Computed values

crystal	case	method	remark	energy relative to the bulk rutile (P42/mnm) phase and free NH3 and H2O at 0 K [meV per cation]	energy of the parent bulk crystal relative to bulk rutile (P42/mnm) [meV per cation]
a free-standing (100) film of 6 cation layers cut from brookite (Pbca) TiO2	indexed on a 9.2 × 5.4 × 5.1 Å cell, with 1 × (O replaced by NH) on each face per 28 Å² cell	r²SCAN+rVV10	not checked against measurements; these methods wrongly put other TiO2 phases below rutile	577.3	-15.8